With PET-OMat-S (machine-learned potential), we obtain for Rh3Co2Al5 (space group C2/m) an E_form of -0.87 eV atom⁻¹.
Calculations on NaNiNbO4 (space group P4322) with PBE+U yield an E_form of -2.26 eV atom⁻¹.
With PBE+D3(BJ), we obtain for hexagonal SbVSe4 (space group P-6m2) an E_form of -0.26 eV atom⁻¹.
Calculations on tetragonal HfCoPt6 (space group P4/mmm) with PBE (remark: doubtful: it includes the strain energy of another functional's geometry) yield an E_form of -0.54 eV atom⁻¹.